First-principles data

PBEsol on rescaled r2SCAN geometries gives neutral Va_C in V2AlC (vanadium aluminum carbide) (P63/mmc) (removed C referred to the pure element) (remark: not checked against measurements) a defect formation energy of 2.6 eV.